Simulation summary

adsorbate-free cubic-phase TaN(100) with structural distortion, C atom (bonded to 3 H and Si) of intact adsorbed SiMe2(NMe2)2, at a coverage of 0.65/nm²
functional: PBEsol ΔSCF on r²SCAN+rVV10 geometries
remark: its lab check passed, but had no case like this; the thin slab distorts; the surface is metastable, as it has a lower form; partly dissociated, with a bond stretched by over 18%; the slab is probably too thin, so it may be 0.4 eV off; the hole is probably overscreened in this small cell
C 1s core-level binding energy relative to E_F (calibrated against one experimental peak): 285.24 eV

bare Ru(0001), C atom (in C2H3O; bonded to 3 H and C) of reacted MeCHO (split into C2H3O (on Ru) and H (on Ru)), coverage 0.99 per nm²
functional: RPBE ΔSCF on r²SCAN+rVV10 geometries
remark: other products may be lower
C 1s core-level binding energy relative to E_F (calibrated against one experimental peak): 284.45 eV

gaseous benzenethiol (PhSH), C atom (bonded to H and 2 C; C-C 1.39 Å; the lower in binding energy of 2 such), in the isolated-molecule limit
functional: PBEsol ΔSCF on r²SCAN+rVV10 geometries
carbon 1s ionisation energy referred to the vacuum level and calibrated against one measured line: 290.16 eV
carbon 1s core-electron binding energy shift (ΔCEBE) from C bonded to 4 H in gaseous CH4: -0.68 eV

bare Mo(110), C atom (in C3H7Si; bonded to 2 H and 2 C) of reacted Si(nPr)Cl3 (split into C3H7Si (on Mo) and 3 × Cl (on Mo)), coverage 0.89 per nm²
functional: r²SCAN ΔSCF on r²SCAN+rVV10 geometries
remark: its lab check passed, but had no case like this; other products may be lower; a charge-transfer final state, so the main line may lie higher
C 1s core-level binding energy relative to E_F (calibrated against one experimental peak): 284.69 eV

amorphous SiO2 with 4.1 OH per nm², C atom (in C4H11O3Si; bonded to 3 H and C; one of 2 alike) of the adsorbed product of the step O-Si(OEt)3* + H2O → O-Si(OH)(OEt)2* + EtOH (earlier: Si(OEt)4 binds at O-H and loses OEt as EtOH), coverage 0.69 per nm²
functional: HSE06 ΔSCF on r²SCAN+rVV10 geometries
remark: its lab check passed, but had no case like this; one small patch, and a learned potential made the glass; the surface is metastable, as it has a lower form; the product may have lower forms
C 1s binding energy (referenced to the vacuum level of the adsorbate-free surface, calibrated to one measured line): 290.53 eV

bare NiSi(010), in the setting Pnma, whose b is the shortest axis, C atom (bonded to H and 2 C, and to Si of the surface) of intact adsorbed CoCp(CO)2, coverage 0.89 per nm²
functional: PBEsol ΔSCF on r²SCAN+rVV10 geometries
remark: its lab check passed, but had no case like this; the thin slab distorts; the surface is metastable, as it has a lower form; partly dissociated, with a bond stretched by over 18%; a bond of the surface opens
C 1s core-level binding energy relative to E_F (calibrated against one experimental peak): 284.29 eV

Cl-terminated Si(111) (one Cl per top-layer Si atom), C atom (in CH3; bonded to 3 H, and to Si of the surface) of reacted AlMe3 (split into C2H6AlCl (with Cl from the slab, with no bond to the surface) and CH3 (on Si)), at a coverage of 0.87/nm²
functional: PBEsol ΔSCF on r²SCAN+rVV10 geometries
remark: its lab check passed, but had no case like this; other products may be lower
C 1s binding energy (referenced to the vacuum level of the adsorbate-free surface, calibrated to one measured line): 289.16 eV

clean CoSi2(111) surface with Si–Co–Si trilayer termination, C atom (in C3H10AlN; bonded to 3 H and N; one of 3 alike) of reacted AlH3(NMe3) (split into C3H11AlN (on Co and Si) and H (on Co)), at a coverage of 0.91/nm²
functional: RPBE ΔSCF on r²SCAN+rVV10 geometries
remark: its lab check passed, but had no case like this; other products may be lower; the hole is probably overscreened in this small cell
C 1s core-level binding energy relative to E_F (calibrated against one experimental peak): 286.80 eV

bare amorphous InGaZnO4, C atom (bonded to 3 C and Ru; one of 2 alike) of intact adsorbed Ru(EtCp)2, coverage 0.86 per nm²
functional: PBEsol ΔSCF on r²SCAN+rVV10 geometries
remark: its lab check passed, but had no case like this; one small patch, and a learned potential made the glass; a bond of the surface opens
C 1s binding energy (referenced to the vacuum level of the adsorbate-free surface, calibrated to one measured line): 291.41 eV

gaseous tricarbonyl(methylcyclopentadienyl)manganese (Mn(MeCp)(CO)3), C atom (bonded to 3 C and Mn), in the isolated-molecule limit
functional: PBEsol ΔSCF on r²SCAN+rVV10 geometries
remark: its lab check passed, but lacked some of these elements
carbon 1s ionisation energy referred to the vacuum level and calibrated against one measured line: 291.43 eV
carbon 1s core-electron binding energy shift (ΔCEBE) from C bonded to 4 H in gaseous CH4: 0.59 eV

clean Ir(111), C atom (in CHO; bonded to H and O, and to Ir of the surface) of reacted HCHO (split into CHO (on Ir) and H (on Ir)), at a coverage of 0.98/nm²
functional: PBEsol ΔSCF on r²SCAN+rVV10 geometries
remark: other products may be lower
C 1s core-level binding energy relative to E_F (calibrated against one experimental peak): 285.25 eV

hydroxylated monoclinic ZrO2(-111) surface (4.5 bridging OH/nm²), C atom (in C6H17N2OZr; bonded to 3 H and N; one of 2 alike) of the adsorbed product of the step O-Zr(NEtMe)3* + H2O → O-Zr(NEtMe)2(OH)* + HNEtMe (earlier: Zr(NEtMe)4 binds at O-H and loses NEtMe as HNEtMe), at a coverage of 0.75/nm²
functional: PBEsol ΔSCF on r²SCAN+rVV10 geometries
remark: its lab check passed, but had no case like this; the product may have lower forms
C 1s binding energy (referenced to the vacuum level of the adsorbate-free surface, calibrated to one measured line): 290.11 eV

amorphous HfO2 with 6.7 OH groups/nm², C atom (bonded to 3 F and C; C-F 1.33 to 1.35 Å, C-C 1.54 Å) of intact adsorbed hexafluoroacetylacetone (enol), at a coverage of 0.84/nm²
functional: r²SCAN ΔSCF on r²SCAN+rVV10 geometries
remark: its lab check passed, but had no case like this; one small patch, and a learned potential made the glass; at best metastable, as a reacted form is lower; a bond of the surface opens
C 1s binding energy (referenced to the vacuum level of the adsorbate-free surface, calibrated to one measured line): 297.12 eV

bare (001) surface of C54-TiSi2, C atom (in C3H9Si; bonded to 3 H and Si; one of 2 alike) of reacted SiHMe3 (split into C3H9Si (on Si and Ti) and H (on Si and Ti)), at a coverage of 0.64/nm²
functional: r²SCAN ΔSCF on r²SCAN+rVV10 geometries
remark: its lab check passed, but had no case like this; the thin slab distorts; the surface is metastable, as it has a lower form; other products may be lower
C 1s core-level binding energy relative to E_F (calibrated against one experimental peak): 284.46 eV

gaseous triisopropoxoaluminium (Al(OiPr)3), C atom (bonded to 3 H and C; one of 6 alike), in the isolated-molecule limit
functional: RPBE ΔSCF on r²SCAN+rVV10 geometries
remark: its lab check passed, but lacked some of these elements
carbon 1s ionisation energy referred to the vacuum level and calibrated against one measured line: 290.23 eV
carbon 1s core-electron binding energy shift (ΔCEBE) from C bonded to 4 H in gaseous CH4: -0.61 eV

clean Cu(111), C atom (bonded to 3 H and C) of intact adsorbed BuOH, at a coverage of 1.14/nm²
functional: RPBE ΔSCF on r²SCAN+rVV10 geometries
remark: its lab check passed, but had no case like this; the hole is probably overscreened in this small cell
C 1s core-level binding energy relative to E_F (calibrated against one experimental peak): 284.71 eV

gaseous isopropoxodimethylindium (InMe2(OiPr)), C atom (bonded to 3 H and In; one of 2 alike), in the isolated-molecule limit
functional: r²SCAN ΔSCF on r²SCAN+rVV10 geometries
remark: its lab check passed, but lacked some of these elements
carbon 1s ionisation energy referred to the vacuum level and calibrated against one measured line: 289.75 eV
carbon 1s core-electron binding energy shift (ΔCEBE) from C bonded to 4 H in gaseous CH4: -1.09 eV
initial-state term of ΔE_B(C 1s) relative to C attached to 4 H in CH4 gas: 0.29 eV
screening term in ΔE_B(C 1s) relative to C bound to 4 H in CH4(g): -1.38 eV

bare α-Al2O3(0001), C atom (in C4H12NSi; bonded to 3 H and Si; one of 2 alike) of reacted SiMe2(NMe2)2 (split into C4H12NSi (on Al and O) and C2H6N (on Al)), coverage 0.73 per nm²
functional: r²SCAN ΔSCF on r²SCAN+rVV10 geometries
remark: its lab check passed, but had no case like this; other products may be lower
C 1s binding energy (referenced to the vacuum level of the adsorbate-free surface, calibrated to one measured line): 289.04 eV

gaseous 1-ethylcyclopentadiene (EtCpH), C atom (bonded to H and 2 C; C-C 1.35 to 1.46 Å; the higher in binding energy of 2 such), in the isolated-molecule limit
functional: RPBE ΔSCF on r²SCAN+rVV10 geometries
carbon 1s ionisation energy referred to the vacuum level and calibrated against one measured line: 290.00 eV
carbon 1s core-electron binding energy shift (ΔCEBE) from C bonded to 4 H in gaseous CH4: -0.84 eV

clean Al(111), C atom (bonded to O, and to Al of the surface) of intact adsorbed CO, at a coverage of 0.91/nm²
functional: r²SCAN ΔSCF on r²SCAN+rVV10 geometries
remark: its lab check passed, but had no case like this
C 1s core-level binding energy relative to E_F (calibrated against one experimental peak): 285.83 eV

gaseous bis(trimethylsilyl)tellurium (Te(SiMe3)2), C atom (bonded to 3 H and Si; one of 6 alike), isolated molecule
functional: PBEsol ΔSCF on r²SCAN+rVV10 geometries
remark: its lab check passed, but lacked some of these elements
carbon 1s ionisation energy referred to the vacuum level and calibrated against one measured line: 289.78 eV
carbon 1s core-electron binding energy shift (ΔCEBE) from C bonded to 4 H in gaseous CH4: -1.06 eV

bare MgO(100) surface, C atom (in C3H9Si; bonded to 3 H and Si; one of 3 alike) of reacted SiMe3Cl (split into C3H9Si (on O) and Cl (on Mg)), at a coverage of 0.71/nm²
functional: r²SCAN ΔSCF on r²SCAN+rVV10 geometries
remark: its lab check passed, but had no case like this; other products may be lower
C 1s binding energy (referenced to the vacuum level of the adsorbate-free surface, calibrated to one measured line): 288.69 eV

bare W(110), C atom (in C4H4; bonded to H and C, and to 3 W of the surface) of reacted thiophene (split into C4H4 (on W) and S (on W)), coverage 0.88 per nm²
functional: RPBE ΔSCF on r²SCAN+rVV10 geometries
remark: its lab check passed, but had no case like this; other products may be lower
C 1s core-level binding energy relative to E_F (calibrated against one experimental peak): 283.79 eV